First-principles data

Calculations on NaSr2SbS4 (space group No. 8) with r2SCAN+rVV10 yield a modulus of elasticity in shear of 21 GPa and a modulus of elasticity of 54 GPa.